Simulation summary

We ran HSE06 on Ag in an interstitial position (Ag$_\text{i}$) in monoclinic hafnia (space group P2$_1$/c, No. 14) (charge 0, spin 1/2, about C1 symmetry, nucleus: O with 4 Hf at 2.11 to 2.32 Å, 2.9 Å from the atom with the most spin) (remark: this charge is never the stable one) and found that its p contribution to the site's PAW-sphere spin magnetisation is 0.030 electrons.
We ran r²SCAN ΔSCF on r²SCAN+rVV10 geometries on a surface N atom (bonded to 3 Ga, and to S of the adsorbate; 0.1 Å above the adsorbate-free surface's top heavy atom) beside reacted SF6 (split into F3S (on N), F (on N) and 2 × F (on Ga)) on bare GaN(10-10) (coverage 1.01 per nm²) (remark: its lab check passed, but had no case like this; other products may be lower) and found that its E$_B$(N 1s) (adsorbate-free surface E$_{vac}$ = 0, calibrated to one experimental line) is 402.43 eV, its N 1s BE shift from the substrate signal is 0.64 eV, its N 1s core-level shift excluding final-state screening, relative to the same line of the substrate is 0.42 eV and its final-state contribution to the N 1s core-level shift relative to the substrate peak is 0.22 eV.
We ran rev-vdW-DF2 on BH$_2$ on Ru(0001) with 6.9 preadsorbed Cl atoms per nm² (1.02 nm² cell) (remark: this method missed its lab check on clean surfaces) and found that its formation energy (reference species: BH$_3$(g), H$_2$(g)) is -1.61 eV and its weakening of adsorption relative to the clean surface (positive if weaker) is 0.70 eV.
We ran RPBE on rescaled rev-vdW-DF2 geometries on Br substituting for one Si atom at a depth of 2.8 Å in Si/Ti-terminated C54-TiSi$_2$(131) (axes a < b < c) (remark: the same calculation in rev-vdW-DF2 missed its lab check on pure metals) and found that its reaction energy for substituting Br for Si, consuming HBr(g) and yielding ½ H$_2$(g) and Si(s) is 2.48 eV and its energy change on moving the impurity to this site from an equivalent site 4.6 Å below the surface is 0.08 eV.
We ran HISS on V_O with 2 N substituting for 2 adjacent O, near the amorphous SiO$_2$/amorphous InGaZnO$_4$ interface (1.6 Å into the amorphous SiO2 from interface 1) (remark: one site in one model; shallow levels aren't counted; includes a wider rearrangement of the stack; a more oxidized form may be more stable) and found that its stable charge state at the VBM of amorphous InGaZnO$_4$ is 6 e and its equilibrium defect charge in the n-type limit, E$_F$ = E$_C$ of amorphous InGaZnO$_4$ is 0.00 e.
When Al substituting for B paired with antisite B on the N sublattice (AlB–BN) in h-boron nitride (space group P6$_3$/mmc, No. 194) (at the measured lattice, charge -1, spin 1/2, about Cs symmetry, nucleus: N with 3 B at 1.42 to 1.53 Å, 2.62 Å from the atom with the most spin, mean of 2 alike) is calculated with HSE06, the p contribution to the site's PAW-sphere spin magnetisation is 0.015 electrons.
When Ti substituting for Co at the Σ5 (310)[001] symmetric tilt grain boundary of fluorite CoSi$_2$ (1.12 solute atoms per nm²) is calculated with r2SCAN (remark: a lower structure may exist; a lower, rearranged form isn't counted), the minimum Ti-Si internuclear distance is 2.51 Å, the minimum Ti-Co internuclear distance is 2.66 Å, the Bader charge q$_B$ of the Ti impurity is 1.32 e and the normal expansion relative to the clean grain boundary is 0.01 Å.
We ran HSE06 ΔSCF on r²SCAN geometries on Mg substituting for Si paired with vanadium substituting for Si in 4H-silicon carbide (4H polytype, charge -1, on the Si site with 4 C at 1.88 to 1.89 Å and the Si site with 4 C at 1.89 to 1.90 Å, atom: Mg with 4 C at 2.07 to 2.14 Å, part of the defect) (remark: such values missed their lab check, which had only other elements; the frozen core may make Mg's shifts 10 to 20% too large) and found that its Mg 2p XPS chemical shift vs. Mg on the Si site (q = -2) is 0.71 eV.
We ran PBEsol on r²SCAN geometries on Fe diffusing by the vacancy mechanism in cubic aluminum (Al) (space group Fm-3m, No. 225) (on Al's site, paired with a vacancy of Al) (remark: not checked against measurements) and found that its barrier to long-range 3D migration is 1.36 eV, its maximum saddle-point energy of the dopant-moving jumps, with the lowest dopant–vacancy pair as zero is 1.36 eV and its vacancy–solute binding energy, positive for attraction is 0.01 eV.
When interstitial O near the a-HfO$_2$/a-SiO$_2$ interface (3.4 Å into the amorphous HfO2 from interface 2, bonded to 2 O at charge +2, bonded to 4 Hf at charge -2, Fermi level at the VBM of amorphous HfO2, against O2 molecules) is calculated with HISS (remark: one site in one model; not checked against measurements), the E$_f$ (q = 0) is 0.87 eV and the E$_f$ (q = -1) is 4.13 eV.
We ran PBEsol on randomly placed Zr atoms on W sites in cubic tungsten (W) (space group Im-3m, No. 229) (3.0 per 100 lattice sites) and found that its N(E$_F$) is 0.42 states/(eV atom).
When the Mo vacancy on Si-terminated C11b MoSi$_2$(112) (top atoms shifted to the lowest form found in the cut's own cell) is calculated with r²SCAN + transition-state theory with r²SCAN vibrations (remark: this method missed its lab check on pure metals' adatoms; its lowest form is Si vacancy plus Mo vacancy plus Si adatom; a lower path may exist; a lower form of the defect may exist; may depend on the cell's size; uses lower magnetic states in which it wasn't relaxed; this form of the face wouldn't be stable in equilibrium), the log10 of the defect diffusion coefficient in cm²/s at 300 °C perpendicular to [11-1] is -37.9.
We ran optB88-vdW on rev-vdW-DF2 geometries on an ordered monolayer of the phosphonic acid C11H25O4P (R-PO(OH)2 → RPO3H* + ½ H2, R = 11-hydroxyundecyl) on clean (100) facet of TiN (3.2 molecules per nm², 2 per cell) (remark: not checked against measurements; noisy by about 0.05 eV) and found that its work function of the surface without the monolayer is 3.19 eV.
We ran r²SCAN+rVV10 on the reaction 1/2 O2(g) → O(surface) on Ir(111) + 7.9 O/nm² (adsorbed on the bare surface) (0.76 nm² cell) (remark: this method missed its lab check) and found that its ΔE$_r$ averaged over coverage from 0 to this value is -1.80 eV and its avg. reaction energy, initial coverage 5.2 nm⁻², final coverage as stated is -1.60 eV.
We ran HSE06 on Ca substituting for Ga paired with the Ga vacancy (CaGa–VGa) in monoclinic gallium(III) oxide (on the Ga site with 4 O neighbours at a mean 1.84 Å and the Ga site with 4 O neighbours at a mean 1.84 Å, net spin 3 μB at charge +3 and 4 μB at charge +2) (remark: it has rearranged away from the named sites; the same atoms are lower as another defect; the spin is unsure; one charge is never the lowest (negative U); one vibration describes it poorly; the host also self-traps holes; such barriers missed their lab check, and real ones can be far lower) and found that its classical hole trapping barrier from configuration-coordinate potential energy curves, defect charge +2 before capture is 0.75 eV.
We ran ωB97M-V/SMD//B3LYP-D4 with no outer waters on [Ce(O$_2$)(H$_2$O)$_7$]²⁺(aq) (distorted tricapped trigonal prismatic, singlet, ligand bound by 2 O; ligand, in any protonation state: peroxide) and found that its Ce IAO atomic charge is 1.36 e, its total IAO charge on coordinated O$_2$ is -0.66 e, its mean IAO fragment charge per aquo ligand is 0.19 e and its most positive H atomic charge (IAO) is 0.433 e.
We ran r²SCAN+rVV10 on a freestanding (001)-oriented antipolar Pbca ZrO$_2$ thin film with a thickness of 6 cation layers (indexed on a 10.1 × 5.3 × 5.1 Å cell, bare, doped with 2 N for O and 1 O vacancy per 53 Å² cell, dopants in the middle layers) (remark: not checked against measurements; the doped film is only metastable) and found that its dopant-induced mean bond-vector change of cation layer 1 (counted from each surface and averaged over both faces) is 0.24 Å, its dopant-induced mean bond-vector change of cation layer 2 (counted from each surface and averaged over both faces) is 0.20 Å and its dopant-induced mean bond-vector change of cation layer 3 (counted from each surface and averaged over both faces) is 0.25 Å.
When perovskite SrHfO3 with 6 Sn for Hf in 8 formula units (one quasi-random cell, stress-free, space group P-1, pseudocubic axes a ≤ b ≤ c, single domain at 0 K and fixed strain) is calculated with LDA (remark: the same calculation in r2SCAN+rVV10 missed its lab check), the mean zero-frequency dielectric permittivity ε(0) is 18.0, the ε$_a$(0) is 18.5, the static permittivity ε$_b$ is 17.4 and the ε$_c$(0) is 18.0.
When the reaction SbH* → Sb* + H* (decomposition of an adsorbed fragment; the group's H moves to a surface Ge atom that is two bonds from its site) bridging the two atoms of one dimer (Ge and Ge) on clean Ge(001)-(2×1) apart from the reaction site (2.56 nm² cell) is calculated with transition-state theory on r²SCAN+rVV10 (remark: this method missed its lab check on barriers), the lg(k/s⁻¹) at 300 °C is 6.4, the lg(k/s⁻¹) at 400 °C is 7.4 and the lg(k/s⁻¹) at 500 °C is 8.1.
When gaseous GeMe2(tBu) (name: (tert-butyl)dimethylgermanium) is calculated with binary-encounter-Bethe (BEB) theory on G0W0 levels//ωB97X-D3(BJ) (remark: not checked against measurements), the electron-impact total ionization cross section (TICS) at 50 eV is 21.9 Å², the electron-impact total ionization cross section (TICS) at 70 eV is 22.7 Å², the electron-impact total ionization cross section (TICS) at 100 eV is 21.6 Å², the electron-impact total ionization cross section (TICS) at 200 eV is 16.6 Å², the electron-impact total ionization cross section (TICS) at 500 eV is 9.51 Å² and the electron-impact total ionization cross section (TICS) at 1000 eV is 5.70 Å².
We ran r²SCAN+rVV10//rev-vdW-DF2 on MoF$_4$ adsorbed on Si-terminated Mo$_3$Si(110) with 17.7 × 10¹⁴ atoms/cm² of predeposited Si (1.35 nm² cell) (remark: the same calculation in rev-vdW-DF2 missed its lab check on clean surfaces; the surface itself rearranges; a bond is so stretched that an adsorbate may be little more than its pieces; the search may have missed a lower arrangement of the layer; the clean surface was searched harder than the layer) and found that its weakening of adsorption relative to the clean surface (positive if weaker) is 1.30 eV.
We ran r²SCAN+rVV10 on the reaction O-H* + Ti(C5Me5)(OMe)3 → O-Ti(OMe)3* + C5Me5H (first ligand exchange) on α-cristobalite SiO2(101) with 4.9 single silanols per nm² (1.63 nm² cell) and found that its product bond length r(Ti–O) for the newly formed bond is 1.83 Å.
When the recoil ejection of SiCl from the surface of (100)-oriented Si slab with a 2×1 reconstruction and every dimer atom singly terminated by Cl (kick 25° from the outward normal at a random open azimuth to the group SiCl as a whole, which has 3 Si-Si bonds to the surface and whose Si lies 1.94 Å below the highest atom, 1.18 nm² cell at 0 K, one trajectory after a recoil of 9.442 eV) is calculated with r²SCAN molecular dynamics, the SiCl kinetic energy perpendicular to the surface at 11.48 fs is 6.68 eV, the SiCl kinetic energy perpendicular to the surface at 24.11 fs is 4.49 eV, the SiCl kinetic energy perpendicular to the surface at 39.02 fs is 2.58 eV, the SiCl kinetic energy perpendicular to the surface at 58.67 fs is 1.71 eV, the SiCl kinetic energy perpendicular to the surface at 83.4 fs is 1.12 eV and the SiCl kinetic energy perpendicular to the surface at 111.89 fs is 0.87 eV.
When Ru(tmm)(CO)3 adsorbed on Al-terminated RuAl(100) precovered with 14.9 Al per nm² (1.61 nm² cell, tmm: trimethylenemethane) is calculated with optB88-vdW//rev-vdW-DF2 (remark: the same calculation in rev-vdW-DF2 missed its lab check on clean surfaces; the surface itself rearranges; an adsorbed state may be short-lived; the layer is metastable; it binds differently on the clean surface), the weakening of adsorption relative to the clean surface (positive if weaker) is -0.83 eV.
When gaseous ZnMe(dmp) (name: (3-dimethylaminopropyl)(methyl)zinc) is calculated with binary-encounter-Bethe (BEB) theory on G0W0 levels//ωB97X-D3(BJ) (remark: not checked against measurements), the electron energy at the ionization cross section maximum is 78 eV.
We ran r2SCAN on 4H-SiC (P63mc) with N on 0.781% of the Si sites (3.8×10²⁰ cm⁻³) (periodic array of neutral dopants, site beside 4 C (quasi-cubic), at the undoped r2SCAN lattice, lowest competing form, moved to the site beside 4 C (hexagonal), site symmetry m) (remark: not checked against measurements) and found that its energy relative to the preferred form with site symmetry m is 0.01 eV, its mean nearest-neighbour distance of nitrogen is 1.806 Å, its minimum nearest-neighbour distance of N is 1.594 Å, its largest distance from N to a nearest neighbor is 2.439 Å, its displacement Δr of N relative to the host lattice site is 0.34 Å and its net magnetisation per impurity atom is 1 Bohr magnetons.
We ran r2SCAN on the 12 O atoms (those within 4 Å of the defect) at interstitial H (charge -1; as H on metal; nearest metals In at 1.8 Å, In at 1.8 Å, In at 3.2 Å, In at 3.5 Å and In at 3.6 Å) in amorphous In-Zn oxide (In:Zn = 2:1) (remark: not checked against measurements; a learned potential made the glass; usually not the lowest form at this charge; includes a lasting rearrangement of the glass; without the cell's charged background, about 0.2 eV higher per unit of positive charge) and found that its mean O 1s ΔBE (initial state, same atoms, defective minus defect-free) is -0.11 eV.
When an O atom (bonded to 1 Ga and 3 Zn at 1.90 to 2.25 Å) in amorphous multicomponent oxide with In, Ga and Zn cations in a mole ratio of 1:1:4 (defect-free, quenched sample 5) is calculated with r2SCAN (remark: such values missed their lab check; a learned potential made the glass; the sign means little, as η is near 1), the ¹⁷O quadrupole coupling constant (C_Q) is -2.91 MHz and the EFG tensor asymmetry is 0.98.
We ran r²SCAN+rVV10//rev-vdW-DF2 on Mo(CH₂CHCH₂)(CO)₂* → Mo(CO)₂* + CH₂CHCH₂* on Mo(111) (remark: this method puts whole depositions too far uphill) and found that its reaction energy relative to isolated adsorbed species, without coadsorbate interactions is 0.42 eV.
When N on O's site next to Sn on In's site in InGaZnO4 (space group P2/m) (with its cations ordered, on the In site with 6 O neighbours at a mean 2.19 Å and the O site with 1 Ga + 3 In neighbours at a mean 2.15 Å, net spin 1 μB at charge +1 and 0 μB at charge 0) is calculated with HSE06 + one-dimensional multiphonon theory (remark: the pair isn't bound at some charges; such values missed their lab check badly, and real capture can be far faster), the direct multiphonon hole capture cross-section at 300 K, charge state 0 is 6.4e-15 cm², the direct multiphonon hole capture cross-section at 150 K, charge state 0 is 1e-14 cm², the direct multiphonon hole capture cross-section at 450 K, charge state 0 is 4.5e-15 cm², the hole trapping coefficient at 300 K via direct multiphonon emission, trap charge state 0 prior to capture is 5.2e-08 cm³/s and the E$_a$ of the hole-capture cross-section σ$_p$(T) around 300 K (initial charge state q = 0) is -0.02 eV.
When an O vacancy (charge 0) in a-Ga-Zn-O (cation ratio Ga:Zn = 1:5) is calculated with r2SCAN (remark: not checked against measurements; a learned potential made the glass; with the core hole its sign may differ; some sites include a lasting rearrangement of the glass), the ΔBE(O 1s) (initial state, with defect minus without for the same atoms, mean over O at r ≤ 4 Å from the defect, 28-site average) is -0.01 eV, the initial-state ΔE$_B$(O 1s) (mean for the defect's O neighbors within 4 Å, referenced to the same atoms in the defect-free cell, lowest of 28 sites) is -0.18 eV, the initial-state ΔE$_B$(O 1s) (mean for the defect's O neighbors within 4 Å, referenced to the same atoms in the defect-free cell, highest of 28 sites) is 0.14 eV and the spread (1σ) of the initial-state O 1s BE shift among 28 sites, each the average over O atoms within 4 Å of the defect, relative to the same atoms in the defect-free structure is 0.09 eV.
When Ca substituting for Al paired with Zn substituting for Al (CaAl–ZnAl) in aluminum nitride (AlN) (charge -1, spin 1/2, about Cs symmetry, nucleus: N with 3 Al at 1.84 to 1.86 Å and 1 Zn at 1.99 Å, 3.08 Å from the atom with the most spin, mean of 2 alike) is calculated with HSE06, the a$_{iso}$(¹⁴N) is 1.69 MHz, the ¹⁴N anisotropic hyperfine constant b (A∥ = a + 2b) is 1.54 MHz, the C$_Q$(¹⁴N) is 0.58 MHz, the asymmetry parameter of the electric-field-gradient (EFG) tensor is 0.34, the spin-up minus spin-down electron count in the atom's Voronoi cell is 0.026 electrons and the site-projected net spin of s character (PAW sphere) is 0.001 electrons.